Computed values

S1 Te1 Ti1 (P63mc) was studied in rVV10, where its lowest Γ-point phonon frequency excluding acoustic modes (imaginary reported as negative) equals 22.95 cm-1. Within DFT (PBEsol), Al1 B1 Ga2 Sb4 (R3m) is found to have a lowest Γ-point phonon frequency excluding acoustic modes (imaginary reported as negative) of 38.51 cm-1. Within DFT (r2SCAN), B1 CaO ((110) plane strained biaxially by +2%) is found to have a lowest Γ-point phonon frequency excluding acoustic modes (imaginary reported as negative) of 243.5 cm-1. CsPbBr3 (Cmcm) (+3.6% biaxial strain in the (010) plane) was studied in DFT (PBEsol), where its lowest Γ-point phonon frequency excluding acoustic modes (imaginary reported as negative) equals 24.31 cm-1, its average electronic part of the relative permittivity equals 4.367 and its orientationally averaged refractive index in the long-wavelength limit equals 2.090.